Calculated properties

formula & symmetry & system & theory & remark & result \\
\hline
the gas-phase dissociative electron attachment e⁻ + SrBr → Sr + Br⁻ & - & - & PBE0-D3(BJ)//ωB97X-D3(BJ) & not checked against measurements & reaction threshold energy from thermochemistry at 0 K 0.51 eV \\
isolated neutral Si–Sc diatomic system & - & lowest electronic state found, unrestricted calculation & scalar-relativistic LDA & unlike r2SCAN's & N↑ − N↓ at 0.9 Å separation 3 \\
amorphous mixed oxide of indium, gallium and zinc in the atomic proportions 5:1:3 & - & O atom (bonded to 2 In, 1 Ga and 1 Zn; 3.52 Å from the defect) at an O vacancy (charge 0; the missing O was bonded to 4 In; nearest metals In at 1.8 Å, In at 2.2 Å, In at 2.3 Å, In at 2.5 Å and In at 3.7 Å) & r2SCAN & not checked against measurements; a learned potential made the glass; with the core hole its sign may differ & initial-state contribution to the O 1s binding energy shift from the average over O atoms in the defect-free film 0.04 eV; initial-state O 1s core-level binding energy shift relative to the same atom in the defect-free structure 0.06 eV \\
AlN(10-10), with one NH2 on each top Al and one H on each top N & - & band of the symmetric N-H stretch of weakly hydrogen-bonded NH2 bonded to Al and Hf (one mode per cell) at the reacting site after the step N-H* + Hf(NMe2)4 → N-Hf(NMe2)3* + HNMe2, 0.9 nm² cell & r²SCAN+rVV10 & noisy force constants; the product may have lower forms & Cartesian IFC between the bonded atoms in the bond direction 38.1 eV/Å² \\
disordered RuO₂ adlayer on Ru(0001) with surface OH coverage of 3.8 per nm² (model of native RuOx on Ru) & - & reaction pyridine → C5H4N* + H* (by C-H scission), slab cell with a surface area of 1.57 nm² & rev-vdW-DF2//r²SCAN+rVV10 & not checked against measurements; its electronic state is in doubt; one patch of a glass that a learned potential made & reaction energy to the adsorbed products, relative to the separated reactants -0.32 eV \\
cubic In₂O₃ & - & B_{In} center, In site with C2 symmetry, neutral charge state, off-site B resembling an interstitial-vacancy pair & HSE06 & - & closest B···O contact distance among O atoms adjacent to B or to its site before relaxation 1.39 angstrom; B–O stretching force constant for the nearest O among the neighbors of B and of its initial site 20.4 eV/Å²; boron–oxygen separation (2nd–3rd closest O atoms neighbouring B or its initial position) 1.41 angstrom; k_stretch(B–O) for the 2nd–3rd nearest O neighbouring B or its starting site 17.6 eV/Å²; B–O distance (4th nearest O among the neighbors of B and of its original site) 3.09 angstrom; radial force constant for the 4th shortest B–O contact (counting O atoms neighbouring B or its unrelaxed site) -0.7 eV/Å² \\
bare C54-TiSi2(001) & - & reaction HfCl4 → HfCl3* + Cl* at a full inhibitor layer of pyridine (bound by pyridine → C5H4N* + H*; 3.8 per nm²), less one molecule per cell,, 1.57 nm² cell & r²SCAN+rVV10 & the slab has a lower form & q_Bader of the reacting Hf atom at the transition state 2.05 e; q_Bader of the reacting Cl atom at the transition state -0.66 e \\
otherwise adsorbate-free Ge₀.₈₇₅Sn₀.₁₂₅(001) 2×1 surface, epitaxially strained to Ge (−1.9%) & - & reaction H* + H* → H2(g) (recombinative desorption) at the two atoms of one dimer (Ge-H and Ge-H), lateral cell area of 2.56 nm² & HSE06-D3(BJ)//r²SCAN+rVV10 & not checked against measurements; one random arrangement of the alloy; other bonds change too; the surface rearranged as it relaxed & reaction energy to the separated products 1.16 eV; ΔE_rxn (adsorbed products, before desorption) 1.07 eV; E_des of the gaseous product 0.09 eV \\
Re₂Al & I4/mmm & Alᵢ center & r2SCAN & not checked against measurements; a lower path may exist & activation volume of migration along the c axis -1.0 Å^3; harmonic TST attempt frequency (Vineyard) for hops along c 3.5 THz; modulus of the saddle-point imaginary phonon frequency for c-axis migration 2.5 THz \\
clean amorphous Al₂O₃ & - & reaction [C4H12NSi]* + MoCl5 → Cl* + [C4H12NSi]MoCl4* at a full inhibitor layer of (dimethylamino)trimethylsilane (bound by SiMe3(NMe2) → SiC4H12N* + CH3*; 0.9 per nm²), slab cell with a surface area of 1.11 nm² & HSE06-D3(BJ)//r²SCAN+rVV10 & not checked against measurements; in the adsorbed product the ligand only bridges to the surface; one patch of a glass that a learned potential made & reaction energy to the adsorbed products, relative to the separated reactants -0.30 eV \\
the gas-phase reaction Zn(acac)2(NH2Me) → Zn(acac)2 + MeNH2 & - & acac: acetylacetonato & r²SCAN-D4//PBE0-D3(BJ) & not checked against measurements & bond dissociation enthalpy, ΔH_298 47.8 kJ/mol \\
Mo(110)/ZrN(001)/Mo(110) stack (bcc Mo, 4 atomic planes of rocksalt ZrN) & - & stack listed bottom to top, 6:4:6 surface unit cells, maximum strain 2%, twist between close-packed rows of successive crystals 11° then 11° & PBEsol & the same calculation in r2SCAN missed its lab check; an idealized interface & work of adhesion W_ad of the interface between ZrN and the top Mo layer 2.52 J m⁻² \\
isolated neutral Os–Pb diatomic system & - & zero of energy at infinitely separated atoms, lowest electronic state obtained & scalar-relativistic r²SCAN & not checked against measurements; lacks spin-orbit coupling, which matters here & potential energy of interaction with the atoms 2 Å apart 1.504 eV; potential energy of interaction with the atoms 2.2 Å apart -1.826 eV; potential energy of interaction with the atoms 2.4 Å apart -2.893 eV \\
the gas-phase ligand exchange SiF4 + Si2H6 → SiHF3 + SiH3SiH2F & - & - & ωB97M-V//ωB97X-D3(BJ) & - & Eckart κ(T) for the highest transition state at T = 100 °C 1; Eckart κ(T) for the highest transition state at T = 200 °C 1; Eckart κ(T) for the highest transition state at T = 300 °C 1; Eckart κ(T) for the highest transition state at T = 400 °C 1 \\
Ge & - & Se_{Ge} center & r2SCAN & - & net atomic charge of Se from Bader analysis, defect charge state +2 -0.56 e; net atomic charge of Se from Bader analysis, defect charge state +1 -0.53 e; net atomic charge of Se from Bader analysis, defect charge state 0 -0.49 e \\
decomposition step of surface-bound cyclic C(CH₂CH₃)CH₂CH₂CH₂CH₂CH to cyclic C(CH₂CH₃)CH₂CH₂CH₂CHCH plus adsorbed H on Ru(10-11) & - & - & RPBE//rev-vdW-DF2 & not checked against measurements & reaction energy with each species adsorbed separately -0.52 eV \\
a-InGaZnO (In:Ga:Zn = 3:1:2) with one O atom replaced by F & - & in place of an O atom that had three In neighbors at 2.09, 2.10 and 2.15 Å, Fermi level at the bottom of the conduction band, with 1/2 F₂ and 1/2 O₂ as references & HISS & a learned potential made the glass; not checked against measurements; one site in one model; in a larger cell the conduction band may take its electrons; includes a lasting rearrangement of the glass & defect formation energy E^f[X^q] for q = -1 0.15 eV \\
B₄C & Cm & Fᵢ center, atoms exchanged with reservoirs of the pure elements & rev-vdW-DF2 with HSE06 band edges & a lower state may be missing; not checked against measurements & ΔH_f (E_F = E_VBM + E_g/2) 0.47 eV; most stable charge state with the Fermi level at midgap 1 e \\
I2 surface species on a NiSi₂(111) slab with silicon termination & - & - & optB88-vdW//rev-vdW-DF2 & the same calculation in rev-vdW-DF2 missed its lab check on binding energies & G_ads (harmonic), 10 Pa, 200 °C 0.17 eV; G_ads (harmonic), 10 Pa, 300 °C 0.39 eV; G_ads (harmonic), 10 Pa, 400 °C 0.62 eV \\
one W atom filling a single Si vacancy 4.4 Å beneath the Co/Si-terminated (100) facet of CoSi & - & - & rev-vdW-DF2 & - & perpendicular height of tungsten measured from the outermost atoms of the clean surface -4.30 angstrom; off-site displacement of W 0.14 angstrom; nearest W–Co separation 2.39 angstrom; nearest W–Si separation 2.69 angstrom; AIM atomic charge q_W 0.71 e; maximum atomic displacement d_max in the host 0.25 angstrom \\
antipolar o-ZrO₂ (Pbca) with 12.5% Cr cation substitution compensated by 3.12% vacancies on the O sublattice & - & no applied stress, one SQS realization with cell contents Zr₂₈Cr₄O₆₂ & HSE06 on r²SCAN+rVV10 geometries & not checked against measurements & offset of the highest occupied level from that of the polar Pca2_1 phase, aligned at the anions -0.20 eV; conduction band minimum relative to that of the polar Pca21 phase (aligned at the anions) 0.18 eV \\
zinc-blende GaAs & F-43m & interstitial O, charge -2 & r2SCAN & - & on-site IFC of O (isotropic) 9.4 eV/Å² \\
elementary step MoH(CO)₃* + * → MoH(CO)₂* + CO* on Mo(110) & - & - & optB88-vdW//rev-vdW-DF2 & this method puts whole depositions too far uphill & reaction energy with each species adsorbed separately -0.21 eV \\
rutile TiO2 with 1 Ba for Ti and 2 interstitial H in 16 formula units & - & lowest arrangement found, stress-free, space group P1, the ideal rutile cell's axes a ≤ b & r²SCAN+rVV10 & not checked against measurements; the rutile cell is partly reconstructed; the rutile cell can't hold a distortion that may lower it & unit cell parameter a 4.632 angstrom; cell length b 4.761 angstrom; lattice parameter c 3.025 angstrom; unit-cell volume per formula unit (V/Z) 33.30 Å^3; maximum deviation of the cell angles from 90° 3.2 ° \\
HfNi2Si2 & I4/mmm & (001) top surface, current along [100], single crystal with fully diffuse surfaces & r²SCAN + a Boltzmann size-effect model & not checked against measurements; its bulk resistivity comes from a calculation that missed its lab check & film resistivity ρ at t = 5 nm, T = 295 K 28.0 μΩ-cm; film resistivity ρ at t = 10 nm, T = 295 K 22.3 μΩ-cm; film resistivity ρ at t = 20 nm, T = 295 K 18.9 μΩ-cm \\
amorphous Si₃N₄ film surface with NH₂ and NH site densities of 4.3 and 4.3 nm⁻², respectively & - & reaction [CH3O3S]* + HfCp(NMe2)3 → NMe2* + [CH3O3S]Hf(C5H5)(NMe2)2 (HfCp(NMe2)3 = (cyclopentadienyl)tris(dimethylamido)hafnium) at a full inhibitor layer of methanesulfonic acid (bound by MeSO3H + NH2* → CH3SO3* + NH3; 3.4 per nm²), less one molecule per cell,, supercell area 1.16 nm², p_gas = 10 Pa & transition-state theory on optB88-vdW//r²SCAN+rVV10 & not checked against measurements; a higher saddle may lie on the way; an unconfirmed saddle; its edge-sharing tetrahedra may be unusually reactive; one patch of a glass that a learned potential made; the slab has a lower form; with estimated vibrations & log10(net TOF / s⁻¹) at 150 °C, without competing reactions -29.6; log10(net TOF / s⁻¹) at 250 °C, without competing reactions -24.7; log10(net TOF / s⁻¹) at 350 °C, without competing reactions -21.4 \\
amorphous mixed oxide of indium, gallium and zinc in the atomic proportions 10:1:1 & - & In atom (with a share of the trapped electrons; neighbours O at 2.12, 2.13, 2.15 and 2.35 Å; nearest metal Zn at 3.00 Å; 2.68 Å from the defect) at interstitial H (charge -1; as a hydroxyl; nearest metals In at 2.6 Å, In at 2.7 Å, In at 2.7 Å, In at 2.8 Å and In at 2.9 Å) & r²SCAN ΔSCF & not checked against measurements; a learned potential made the glass; it may ionize in a larger cell; metals trap two of the electrons, and in HSE06 such forms are almost never as stable as charge +1; without the cell's charged background, about 0.2 eV higher per unit of positive charge & In 3d chemical shift in binding energy, referenced to the average of all In sites in the defect-free film -0.09 eV \\
solid Cu2(C6H10)2(C2O4) (C6H10 has SMILES CCC#CCC, C2O4 has SMILES O=C([O-])C(=O)[O-]) & - & P21/c molecular crystal with 2 formula units in the primitive unit cell & PBE0-D4//rev-vdW-DF2 & the same calculation in rev-vdW-DF2 missed its lab check on differences between like compounds & sublimation energy at 0 K without ZPE 164.8 kJ/mol; molar sublimation enthalpy Δ_subH_m(298 K) 160.9 kJ/mol; D4 dispersion contribution to the static sublimation energy 159.2 kJ/mol \\
HfCoP & Pnma & r2SCAN structure, axes b < a < c & HSE06 + Boltzmann transport with a constant relaxation time & the same calculation in r2SCAN missed its lab check on Hall coefficients for a constant mean free path; its Fermi surface is small, so slight doping could change this greatly & normal Hall coefficient at 295 K (low field along a, negative for n-type conduction) -333 ×10⁻¹⁰ m³/C; low-field ordinary Hall constant at 295 K for a field applied along the b direction (positive if hole-like) 22.6 ×10⁻¹⁰ m³/C; low-field ordinary Hall coefficient R_H at 295 K for B ∥ c 180 ×10⁻¹⁰ m³/C; direction-averaged ordinary low-field Hall coefficient R_H at 295 K (negative for electrons) -43.4 ×10⁻¹⁰ m³/C \\
La substituting for Zr at the 180° domain wall on (010) in ferroelectric orthorhombic (Pca2_1) ZrO₂ & - & no sign change of the tetragonal X_2⁻ mode, polar layers in register, net charge -1, defect at fractional position (0, 0, 0) of the nonpolar parent, wall area 54 Å² per defect, wall migration by the shift-inside path (O stays in its cation tetrahedron) & r²SCAN+rVV10 & not checked against measurements; the wall slides freely from some places; uncorrected for its images' field, which can attract the wall & energy barrier for the domain wall to step through the defect in the easier direction 0.156 eV; barrier to the wall stepping through the defect in the less favourable direction 0.161 eV; maximum cumulative energy rise as the domain wall passes the defect, easier direction 0.306 eV; highest overall energy barrier for domain-wall motion past the defect in the harder direction 0.397 eV \\
gas-phase dissociation Ru(OAc)2⁺ → Ru(OAc) + OAc⁺ (rearranged) & - & - & ωB97M-V//ωB97X-D3(BJ) & not checked against measurements & 0 K dissociation energy 4.18 eV \\
α-quartz SiO₂ & P3₂21 & Ge_{Si}-Hᵢ pair, charge 0, spin 1/2, about C1 symmetry, nucleus: O with 2 Si at 1.61 to 1.62 Å, 3.25 Å from the atom with the most spin & r²SCAN on HSE06 geometries & this charge is never the stable one; in a test radical the isotropic part was over 25% off the all-electron value & isotropic ¹⁷O hyperfine constant A_iso -7.85 MHz; uniaxial hyperfine constant b of the oxygen-17 nucleus (A∥ = a + 2b) -1.52 MHz \\